ordered GeTe0.5Se0.5 (P2/m, no. 10) by DFT (LDA) (remark: doubtful: it includes the strain energy of another functional's geometry) => formation energy referenced to the R-3m phases of GeTe and GeSe 7.339 meV per atom